Computed values

Task: estimate the TASK result for an S vacancy near the a-HfO2/monolayer-WS2 interface (1.5 Å into the monolayer WS2 from interface 1, at a site bonded to 3 W) (remark: one site in one model; shallow levels aren't counted).
Answer: most stable charge state for E_F at the valence band maximum of monolayer WS2 0.00 e and charge state with the lowest formation energy for E_F at the CBM of ML WS2 -1 e